Computed values

tetragonal Sc5Ag4Sn in P4/mmm; r2SCAN meta-GGA; ΔH_f -0.35 eV atom⁻¹
hexagonal BaIrGa2 in P63/mmc; DFT (PBEsol); density of states N(E) averaged over approximately E_F ± 0.2 eV 0.813 states/eV per atom; relative energy vs. the Cmcm polymorph 17.69 meV atom⁻¹
monoclinic Ba2BiSbO6; HSE06@PBE; calculated band gap 2.72 eV
Fe3Co4Si in I4/mmm; MACE-MPA-0 (machine-learned potential); ΔH_f -0.19 eV atom⁻¹
cubic KPbTa2O6 in Fm-3m, ε_[110] = +1%, uniaxial; r2SCAN meta-GGA; mean atomic volume 13.1 A^3/atom
tetragonal LaNi2S4 in I41/a; HSE06 hybrid DFT; ΔH_f -1.09 eV atom⁻¹
monoclinic germanium (Ge) in C2/m; r2SCAN meta-GGA; crystal density 4.926 g/cm^3; mean nearest-neighbour distance 2.438 Å; unit-cell parameter a 11.17 Å; b-axis length 4.018 Å; length of lattice vector c 6.816 Å; cell angle beta (conventional cell) 106.2 degrees [experiment: Ge (diamond, Fd-3m): density = 5.32 g/cm³ (298 K)]
Nb3Hf3GeSi2 in P-62m; PET-OMat-S (machine-learned potential); elastic stiffness c44 81.58 GPa; ν_VRH 0.287; isotropic aggregate V_P 5.176 km/s; isotropic aggregate V_S 2.830 km/s; Debye temperature (elastic) 358.4 K